Simulation summary

| crystal | symmetry | theory | formation energy per atom [eV atom⁻¹] | measured |
|---|---|---|---|---|
| rubidium hexatitanate | #12 | HSE06 | -3.03 | - |
| PbHgMg | #99 | r²SCAN | -0.12 | - |
| Ga₂PbSiS₆ | #1 | r2SCAN+rVV10 | -0.76 | - |
| ScLaSe₃ | #63 | r2SCAN+D4 | -2.19 | - |
| BaTe₂O₆ | #149 | r2SCAN+rVV10 | -1.61 | - |
| rock-salt barium selenide | #225 | r2SCAN+rVV10 | -2.39 | formation enthalpy -89 kcal/mol (298.15 K) |
| CuLu₃C₄ | #71 | r²SCAN | -0.34 | - |
| Th2AlH4 | I4/m | r²SCAN | -0.51 | - |
| ScZn2 | P6/mmm | r2SCAN+rVV10 | -0.41 | - |
| potassium bromate | #160 | r²SCAN | -0.67 | formation enthalpy -360.2 kJ/mol (298 K) |
| CoThH₆ | #166 | r²SCAN | -0.33 | - |
| K₂SCl₆ | #225 | r²SCAN | -1.16 | - |
| ZnNi(CN)4 | Pccm | r²SCAN | 0.17 | - |
| BiSiTe₃ | #148 | r2SCAN+D4 | -0.23 | - |
| SbB₅As₄O₂₀ | #5 | r2SCAN+rVV10 | -1.80 | - |
| TiMoO₁₀P₂ | #85 | r2SCAN+rVV10 | -2.50 | - |